According to r2SCAN meta-GGA, LaPdIn4 [Cmcm] has a resistivity ρ at 300 K of 25 uOhm cm.
At the r2SCAN meta-GGA level, the V 2p XPS peak of tricalcium divanadate [C2/m] (reference: vanadium, in space group 229) shows a binding energy below the valence band edge of 514.20 eV, a core-electron binding energy shift (ΔCEBE) of 2.10 eV, an initial-state term of the binding energy shift ΔEB of -0.14 eV and a core-hole screening contribution to the binding energy shift of 2.23 eV.
According to r2SCAN meta-GGA, LaMoN3 [R3c] has a volume per atom of 13 Å^3/atom.
At the HSE06 with spin–orbit coupling level, hole carriers in AgZn3InS5 [P1] shows a Seebeck coefficient S at T = 900 K and doping concentration 1e+18 cm⁻³ of 716 μV/K, a Seebeck coefficient S at T = 900 K and doping concentration 1e+19 cm⁻³ of 518 μV/K, a Seebeck coefficient S at T = 900 K and doping concentration 1e+20 cm⁻³ of 323 μV/K and a Seebeck coefficient S at T = 900 K and doping concentration 1e+21 cm⁻³ of 142 μV/K.